DFT results

* Mg2AsCl in P3m1, No. 156: r2SCAN+D3(BJ) bulk modulus K 50 GPa
* MoV2 in Fd-3m, No. 227: GGA-PBE lowest q = 0 optical phonon frequency ν_opt (minus sign if imaginary) 179.0 cm-1
* PbPd2O3 in Cmmm, No. 65, 12 GPa: GGA-PBEsol average volume per atom 13 Å³/atom
* PtAgCu2 in P4/mmm, No. 123: GGA-PBE heat of formation -0.1 eV per atom
* La2FeAlO6 in C2/m: MACE-MPA-0 (machine-learned potential) lowest q = 0 optical phonon frequency ν_opt (minus sign if imaginary) 58.83 cm-1
* dipotassium manganese tetrafluoride (K2MnF4) in I4/mmm, No. 139, +0.75% strain applied along the [110] axis: SevenNet-l3i5+D3(BJ) (machine-learned potential) average volume per atom 17 Å³/atom
* SrSn2As2 in R-3m, No. 166: WC computed energy band gap 0.0 eV
* lead metastannate (PbSnO3) in P4mm, No. 99: r2SCAN meta-GGA (remark: doubtful) hole eff. mass (directional harmonic avg.) 1.671 m_e
* Pb2ZrTiO6 in I4mm: GGA-PBEsol average volume per atom 13 Å³/atom
* lithium bismuthate (LiBiO3) in R-3, No. 148: GGA-PBEsol (remark: doubtful) c-axis lattice parameter 14.43 angstrom
* Re2S3Te in P3m1: RPBE magnetization M 0.1 Bohr magnetons per atom
* CaHfPd4P4 in C2/m: GGA-PBEsol DOS within ~0.2 eV of EF 0.298 states/eV per atom